First-principles data

Ca<sub>3</sub>InAl [Cmcm]
functional: DFT-r2SCAN
σ<sub>abs</sub>/V for a small spherical nanoparticle in water at λ = 400–700 nm: 32 μm²/μm³
σ<sub>abs</sub>/V for a small spherical nanoparticle in water at λ = 700–1350 nm: 6.3 μm²/μm³

Cs3PaTe8 [I-42m]
functional: r2SCAN+rVV10
m*<sub>DOS</sub> (electrons): 14 mₑ
N<sub>C</sub> (300 K): 1.3e+21 per cm³
energy offset of the second conduction band from the first: 0.00 eV
hole mass: 1.1 mₑ
valence band DOS mass: 1.6 mₑ
valence-band effective DOS at 300 K: 5.1e+19 per cm³

Co<sub>5</sub>In<sub>6</sub> [Immm]
functional: DFT-r2SCAN
slope of ln(magnetic moment) vs. ln(volume): 2.27
K: 98.2 GPa

BiGaRuO<sub>6</sub> [P4<sub>2</sub>nm]
functional: DFT-r2SCAN
rate of change of the band gap with pressure: 20.9 meV/GPa
calculated derivative of the band gap with respect to ln V: -3.62 eV
slope of ln(magnetic moment) vs. ln(volume): 0.76
K: 173 GPa

Sc<sub>3</sub>O<sub>4</sub>I [Cmcm]
functional: r2SCAN shifted to the HSE06 gap
refractive index n along [100] at λ = 589 nm: 2.24
refractive index n<sub>b</sub> at 589 nm: 2.22
index of refraction along c at a wavelength of 589 nm: 2.21

stannite-type Cu<sub>2</sub>ZnSnS<sub>4</sub>
functional: r2SCAN shifted to the HSE06 gap
static refractive index n(0): 2.78
optical permittivity ε<sub>opt</sub>: 7.75
real refractive index (589 nm): 3.03
birefringence in the long-wavelength limit: 0.120
birefringence at 589 nm: 0.169
photon energy at which the direct absorption coefficient reaches 1 μm⁻¹: 1.18 eV
lab value: Cu2ZnSnS4 (I-4): refractive index = 2.812 (at 619.9 nm, 300 K, spectroscopic ellipsometry), electronic permittivity = 6.95 (Sellmeier extrapolation to infinite wavelength, spectroscopic ellipsometry)

IrPt2Sb6 [P-31m]
functional: DFT-r2SCAN
unscreened intraband plasma energy: 3.06 eV
minimum unscreened plasma energy over polarizations: 2.71 eV
lowest plasmon energy ħω_pl: 16.49 eV
percentage of solar radiation absorbed by an opaque slab: 46 %
light transmittance τ<sub>v</sub> of a 10 nm layer: 12 %
spectral extent of optical hyperbolicity: 0.00 eV

Sr2BN2I [P21/m]
functional: DFT-r2SCAN
average Bader volume per Sr atom: 19.8 Å^3
average Bader volume per B atom: 4.0 Å^3
average Bader volume per N atom: 24.1 Å^3
average Bader volume per I atom: 53.0 Å^3

La<sub>3</sub>CuO<sub>2</sub>Se<sub>3</sub> [Pnma]
functional: DFT-r2SCAN
hole effective mass along [100]: 0.26 mₑ
hole eff. mass (c direction): 1.8 mₑ
hole effective mass along the b axis: 2.2 mₑ

Sc6RhPd2 [Immm]
functional: DFT-r2SCAN
average Bader volume per Sc atom: 14.8 Å^3
average Bader volume per Rh atom: 36.8 Å^3
average Bader volume per Pd atom: 27.8 Å^3

HfAgB [Cmcm]
functional: DFT-r2SCAN
intensity reflection coefficient at 450 nm: 42 %
intensity reflection coefficient at 550 nm: 44 %
intensity reflection coefficient at 633 nm: 51 %
intensity reflection coefficient at 650 nm: 52 %

TiVCo<sub>2</sub> [P4/mmm]
functional: DFT-r2SCAN
calculated band gap: 0.00 eV

Cs<sub>2</sub>CaCdBi<sub>2</sub> [P-4m2]
functional: r2SCAN+rVV10 shifted to the HSE06 gap
static refractive index n(0): 3.03
optical permittivity ε<sub>opt</sub>: 9.20
real refractive index (589 nm): 3.71
birefringence in the long-wavelength limit: 0.181
birefringence at 589 nm: 0.056
photon energy at which the direct absorption coefficient reaches 1 μm⁻¹: 0.91 eV

CaRuIrAs<sub>2</sub> [I-4m2]
functional: DFT-r2SCAN
worst-axis resistivity scaling figure of merit ρ<sub>0</sub> × λ: 19.3 ×10⁻¹⁶ Ω m²

GaV<sub>4</sub>N<sub>2</sub>S [P-6m2]
functional: DFT-r2SCAN
V/N: 11.9 A^3/atom

RhPd2Au [R-3m]
functional: DFT-r2SCAN
mean net atomic charge of Rh from Bader analysis: 0.09 e
mean net atomic charge of Pd from Bader analysis: -0.01 e
mean net atomic charge of Au from Bader analysis: -0.07 e

LaPdGa5 [P4/mmm]
functional: DFT-r2SCAN
Pd-site V<sub>zz</sub>: -1.37 ×10²¹ V/m²
electric field gradient asymmetry η at the palladium nucleus: 0.00
modulus of the palladium nuclear quadrupole coupling e²Qq/h: 21.9 MHz
highest pure quadrupole resonance frequency of palladium: 6.58 MHz

Sr<sub>2</sub>CaMg<sub>3</sub> [P4/mmm]
functional: DFT-r2SCAN
bulk modulus B<sub>0</sub>: 22 GPa

Sr<sub>6</sub>N<sub>3</sub>I<sub>2</sub>Cl [P-3m1]
functional: DFT-HSE06
calculated direct band gap: 2.86 eV
calculated band gap in the presence of spin-orbit coupling: 2.85 eV
calculated E<sub>g</sub>^dir (with SOC): 2.85 eV

V2CTe2 [P-3m1]
functional: r2SCAN+rVV10
real part of the dielectric function at 633 nm: 7.6
absorptive part ε<sub>2</sub> of the complex permittivity for 633 nm light: 22

VNi8 [I4/mmm]
functional: DFT-r2SCAN
shear modulus μ: 105 GPa
Young's modulus of elasticity: 273 GPa
Poisson's ratio: 0.30
mass per unit volume: 9.03 g/cc
K: 226 GPa
universal anisotropic index: 0.89

Y<sub>3</sub>Pt<sub>2</sub>CuIn<sub>3</sub> [P-62m]
functional: DFT-r2SCAN
Cu–In nearest-neighbor distance: 2.69 Å
Pt–In nearest-neighbor distance: 2.92 Å
Y–Pt nearest-neighbor distance: 2.98 Å

TmAgP<sub>2</sub>Se<sub>6</sub> [P-31c]
functional: r2SCAN+rVV10
E<sub>f</sub>: -0.67 eV atom⁻¹

CsLaMnTe3 [Cmcm]
functional: r2SCAN+rVV10 shifted to the HSE06 gap
static refractive index n(0): 2.42
optical permittivity ε<sub>opt</sub>: 5.88
real refractive index (589 nm): 2.69
birefringence in the long-wavelength limit: 0.186
birefringence at 589 nm: 0.322
photon energy at which the direct absorption coefficient reaches 1 μm⁻¹: 2.63 eV